Simulation summary

According to hybrid DFT (HSE06), Co5InSe8 (C2/m) has a calculated band gap Eg of 0.36 eV.